Computed values

| Compound | Symmetry | Functional | 400–700 nm absorption cross section per volume of a sphere in water in the small-particle limit [μm²/μm³] | 700–1350 nm absorption cross section per volume of a sphere in water in the small-particle limit [μm²/μm³] |
|---|---|---|---|---|
| SrZrRh | P4/nmm | DFT-r2SCAN | 17 | 6.5 |
| YbAu₂In₄ | P2₁/m, monoclinic | DFT-r2SCAN | 12 | 4.1 |
| Y₃Pd₈Au | R3m, rhombohedral | DFT-r2SCAN | 15 | 5.3 |
| RuAl14 | P42/mnm | DFT-r2SCAN | 5.5 | 1.5 |
| HfNbGaC | P3̄m1, trigonal | DFT-r2SCAN | 12 | 5.3 |
| EuNi₂P₂ | I4/mmm, tetragonal | DFT-r2SCAN | 21 | 7.6 |
| Eu₃Ga₄Ge₆ | C2/m, monoclinic | DFT-r2SCAN | 7.9 | 3.5 |
| AuSn | Fm3̄m, cubic | DFT-r2SCAN | 6.1 | 1.8 |
| LaAuIn3 | I4mm | DFT-r2SCAN | 12 | 4.2 |
| Sc₄Cu₃Ga | R3̄m, rhombohedral | DFT-r2SCAN | 20 | 11 |
| LaRhSi₂ | Cmcm, orthorhombic | DFT-r2SCAN | 19 | 7.9 |
| La₂Ir₃PtSb₄ | P4̄m2, tetragonal | DFT-r2SCAN | 16 | 8.4 |